Calculated properties

amorphous gallium-zinc oxide (5:1 Ga:Zn), Ga atom (bonded to 5 O; 2.74 Å from the defect) at an O vacancy holding one H (charge +1; as H on metal; the missing O was bonded to 3 Ga; nearest metals Ga at 1.7 Å, Ga at 2.7 Å, Ga at 2.8 Å, Ga at 3.1 Å and Ga at 3.4 Å) | HSE06 on r2SCAN geometries (remark: such values missed their lab check; a learned potential made the glass; the sign means little, as η is near 1) | ⁷¹Ga quadrupole coupling C_Q (eQV_zz/h) 32.4 MHz
rutile-type SnO2(110) with an adsorbed coverage of 14.0 H per nm² on the initially bare surface, removal of one surface atom as H2O(g), lateral cell area of 1.29 nm² | rev-vdW-DF2//r2SCAN+rVV10 (remark: not checked against measurements; a rebuilt layer, which a real surface needn't reach; an upper bound; electrons probably enter the slab's conduction band, so it's sensitive to the cell and method; sensitive to the slab's thickness) | lowest-energy removal cost among the sites examined, any ligands taken off the surface 0.81 eV
amorphous In-Ga-Zn oxide (In:Ga:Zn = 1:3:6), O atom (bonded to 4 Zn at 1.97 to 2.07 Å), defect-free, quenched sample 5 | HSE06 on r2SCAN geometries (remark: such values missed their lab check; a learned potential made the glass) | ¹⁷O quadrupolar coupling constant C_Q -3.05 MHz
cadmium-doped wurtzite ZnS (16.7% of cation sites), unstressed single-domain crystal, disorder represented by a single Zn40Cd8S48 quasirandom cell | r2SCAN+rVV10 (remark: not checked against measurements) | piezoelectric constant e33 0.28 C/m2 | piezoelectric constant e31 -0.20 C/m2 | piezoelectric constant e15 -0.15 C/m2 | effective piezoelectric stress coefficient e31,f of a clamped film -0.29 C/m2
amorphous SiO2 after drying, with 1.4 free OH/nm² and exposed, strained Si centers, C atom (bonded to 3 H and N; one of 10 alike) of intact adsorbed Ta(NMe2)5, adsorbed at an areal density of 0.69/nm² | HSE06 ΔSCF on r2SCAN+rVV10 geometries (remark: its lab check passed, but had no case like this; one small patch, and a learned potential made the glass; the surface is metastable, as it has a lower form; at best metastable, as a reacted form is lower) | BE(C 1s) relative to E_vac of the surface prior to adsorption (single-line experimental calibration) 291.76 eV
the reaction Ir(MeCp)(cod)* → Ir(cyclo[C(CH2)CHCHCHCH])(cod)* + H* on Ir(211) precovered with 5.5 H per nm², 1.82 nm² cell, cod: 1,5-cyclooctadiene | rev-vdW-DF2 (remark: this method missed its lab check on clean surfaces' barriers; the barrier may be far too high, as the path may not begin at the reactant's lowest pose; it binds differently on the clean surface) | ΔE_a,app (covered − clean), with gas-phase reference states 1.56 eV
CH3 adsorbate on the Al/Rh-terminated RhAl(110) slab with a pre-existing Rh adlayer of 15.8 atoms nm⁻², simulation cell of 1.01 nm² in the surface plane | rev-vdW-DF2 (remark: this method missed its lab check on clean surfaces) | chemisorption or physisorption energy (negative if bound) -2.42 eV | E_ads − E_ads(clean surface), positive if weaker -0.49 eV
fluorinated m-ZrO2(-111), F areal density 18.0 × 10¹⁴ cm⁻², ligand transfer F* + SiCl4 → Cl* + SiFCl3, which hands Cl to a top Zr atom (originally bonded to 5 F and 3 O; already with 1 Cl in place of as many F), lateral cell area of 1.33 nm² | rev-vdW-DF2//r2SCAN+rVV10 (remark: not checked against measurements; the product has a lower form; the starting surface has a lower form; the surface is metastable, as it has a lower form) | energy of the separated products relative to the separated reactants 1.10 eV | E_des of the gaseous product 0.72 eV
gaseous Si(nPr)Cl3, name: trichloro(propyl)silane | binary-encounter-Bethe (BEB) theory on G0W0 levels//ωB97X-D3(BJ) (remark: not checked against measurements) | electron-impact ionization rate constant (Maxwellian EEDF, T_e = 2 eV) 3e-16 m³/s | electron-impact ionization rate constant (Maxwellian EEDF, T_e = 3 eV) 3.2e-15 m³/s | electron-impact ionization rate constant (Maxwellian EEDF, T_e = 5 eV) 2.5e-14 m³/s | electron-impact ionization rate constant (Maxwellian EEDF, T_e = 10 eV) 1.4e-13 m³/s
ScAl (Pm-3m), Ru impurity, chemical-potential range limited by precipitation of the pure elements or by vacancies forming spontaneously, without other compounds as competing phases | RPBE on r2SCAN geometries (remark: the same calculation in r2SCAN missed its lab check; may not be converged with the cell's size; this route is in doubt) | Sc-rich equilibrium activation enthalpy of diffusion via V_Sc, with its most stable site as the zero of energy 4.02 eV | Q (V_Sc mechanism, equilibrium, Al-rich, from the most stable site) 1.43 eV
SiClF2* → SiF2* + Cl* step on ZrSi2(021) with Si termination and axes c < a < b | harmonic transition-state theory on r2SCAN+rVV10//rev-vdW-DF2 (remark: the same calculation in rev-vdW-DF2 missed its lab check on barriers) | log10 k_fwd (s⁻¹) at 200 °C 5.3 | log10 k_fwd (s⁻¹) at 300 °C 6.5 | log10 k_fwd (s⁻¹) at 400 °C 7.3 | log10 of the reverse rate coefficient in s⁻¹ per surface site at 300 °C, for unit coverages of the reacting species 1.2
F at the Σ3 (112)[1-10] symmetric tilt grain boundary (coherent twin) in bcc W, occupying W lattice sites, 8.13 solutes per nm² | DFT-r2SCAN (remark: the solute changed the boundary's structure) | minimum F–W separation 2.16 Å | shortest F–F interatomic distance 2.74 Å | fluorine solute charge by Bader partitioning -0.79 e | change in grain boundary normal expansion with respect to the clean boundary -0.41 Å
CH3 adsorbed on Al-terminated θ-CuAl2(001) precovered with 2.2 Me-amd per nm², 1.83 nm² cell, Me-amd: N,N'-dimethylacetamidinate | rev-vdW-DF2 (remark: the layer has a lower arrangement that the search missed) | net atoms-in-molecules (AIM) charge of the adsorbate -0.75 e | ΔWF on adsorption 0.09 eV | highest harmonic wavenumber of the adsorbate 3021 cm⁻¹
initially bare α-Al2O3(1-102), after replacing 8.2 O per nm² by S, lateral cell area of 1.22 nm² | r2SCAN+rVV10 (remark: a rebuilt layer, which a real surface needn't reach) | mean net atomic charge (Bader) of added S with 2 Al neighbours -1.52 e | mean S-Al bond length for added S bonded to 2 Al 2.193 Å
monoclinic HfO2 (P21/c), Si on Hf's site next to W on Hf's site, net spin 0 μB at charge +2 and 1 μB at charge +1 | HISS (remark: such barriers missed their lab check, and real ones can be far lower) | ΔE_b for electron capture, q = +2 (classical, from potential energy curves along the configuration coordinate) 1.05 eV | ΔE_b for e⁻ capture (Marcus), initial charge state +2 1.06 eV
thermal ALD of TiSi2 on Si-terminated C49-TiSi2(021) (axes a < c < b) from Ti(N(CH3)2)3Cp, then SiH4, doses: 10 Pa for 2 s then 100 Pa for 10 s, with 5 s purges | a mean-field microkinetic model on optB88-vdW//rev-vdW-DF2 (worse than guessing on published processes) (remark: this model missed its lab check; the model has no sink for the precursor's carbon, so any that stays limits growth; no growth of TiSi2, with solid SiC favoured; that may be false, as this functional puts deposition too far uphill) | net number of Si atoms deposited per unit area per cycle at 200 °C 0.00 atoms/nm² | net number of Ti atoms deposited per unit area per cycle at 200 °C 0.00 atoms/nm² | net number of Si atoms deposited per unit area per cycle at 300 °C 0.00 atoms/nm² | net number of Ti atoms deposited per unit area per cycle at 300 °C 0.00 atoms/nm² | net number of Si atoms deposited per unit area per cycle at 400 °C 0.00 atoms/nm² | net number of Ti atoms deposited per unit area per cycle at 400 °C 0.00 atoms/nm²
metathesis reaction RhH2F4 + AlH3 → RhH3F3 + AlH2F in the gas phase | ωB97X-D3(BJ) (remark: a species has a lower, rearranged form; a species is a high-lying quartet, not what would really form) | length of the reacting Rh–F bond in the first reactant 1.81 Å | Mayer bond order (MBO) of the reactive Rh–F bond in the first reactant 0.91 | first reactant's Hirshfeld charge on rhodium 0.77 e
SiHCl3* → SiHCl2* + Cl* over Si-terminated NbSi2(10-12) in the presence of 7.8 CH3 per nm², simulation cell of 1.53 nm² in the surface plane | optB88-vdW//rev-vdW-DF2 (remark: not checked against measurements; the surface itself rearranges; may include a further rebuilding of the surface) | reaction energy for separately adsorbed reactants and products -0.19 eV
(0001) surface of β-Si3N4 bearing 6.0 F and 6.0 NH per nm², one impact of a neutral 25 eV Ar atom, target at 0 K, bombarded at normal incidence, line of incidence 0.15 Å from H (0.7 Å above the surface) and 0.52 Å from N (0.2 Å deep), depth zero at the highest host atom, negative on the vacuum side | r2SCAN molecular dynamics (remark: one trajectory, not a mean) | instantaneous projectile kinetic energy (t = 40.6 fs) 2.48 eV | instantaneous projectile kinetic energy (t = 74 fs) 0.58 eV | instantaneous projectile kinetic energy (t = 102.5 fs) 1.40 eV | instantaneous projectile kinetic energy (t = 123.4 fs) 2.01 eV | instantaneous projectile kinetic energy (t = 161 fs) 2.45 eV | instantaneous projectile kinetic energy (t = 178.7 fs) 2.49 eV
the reaction 3 MoO2Br2(g) + 2 Si2H6(g) → Mo(s) + 2 MoOBr3(g) + 4 SiO(g) + 6 H2(g) | r2SCAN+rVV10//rev-vdW-DF2 (remark: this method missed its lab check, putting depositions too far uphill) | E_elec(products) − E_elec(reactants) 6.63 eV | Gibbs free energy of reaction at 200 °C and 1 bar partial pressure of each gas 1.93 eV | Gibbs free energy of reaction at 300 °C and 1 bar partial pressure of each gas 1.03 eV | Gibbs free energy of reaction at 400 °C and 1 bar partial pressure of each gas 0.13 eV
dissociation of adsorbed HCHO into adsorbed CH2 and O on CO-precovered Rh(111) (9.9 CO per nm²), simulation cell of 1.01 nm² in the surface plane | harmonic transition-state theory on optB88-vdW//rev-vdW-DF2 (remark: the same calculation in rev-vdW-DF2 missed its lab check on clean surfaces' barriers) | log10 k_fwd (s⁻¹) at 200 °C -3.8 | log10 k_fwd (s⁻¹) at 300 °C -1.0 | log10 k_fwd (s⁻¹) at 400 °C 0.9 | log10 of the reverse rate coefficient in s⁻¹ per surface site at 300 °C, for unit coverages of the reacting species 2.6 | log10 of the reactive uptake coefficient at 300 °C, excluding site blocking by the layer -10.8
clean amorphous InGaZnO4 surface, etch step Br2(g) → Br (on 1 In and 1 Zn) + Br (on 1 O) (Br2 breaking its Br-Br bond), periodic slab with a lateral area of 1.16 nm² | RPBE//r2SCAN+rVV10 (remark: not checked against measurements; one patch of a glass that a learned potential made) | initial-state adsorption energy E_ad (negative for binding) -0.52 eV
the gas-phase insertion TaF5 + SiHCl → Ta(SiHClF)F4 | ωB97X-D3(BJ) | distance in the product between the formerly bonded Ta and F atoms 3.58 Å | Ta–F Mayer bond order in the product (broken bond) 0.02 | Ta–Si internuclear separation for the product's new bond 2.61 Å | Mayer bond order (MBO) of the newly formed Ta–Si bond in the product 0.92 | Si–F internuclear separation for the product's new bond 1.60 Å | Mayer bond order (MBO) of the newly formed Si–F bond in the product 1.13
diamond cubic silicon, substitutional As dopant adjacent to a Cl interstitial defect, total spin moment of 1 μB in the +1 charge state and 0 μB in the 0 charge state, with a metastable structure in the 0 charge state | HISS (remark: one charge is never the lowest (negative U); one vibration describes it poorly; such barriers missed their lab check, and real ones can be far lower) | ΔE_b for e⁻ capture (Marcus), initial charge state +1 0.00 eV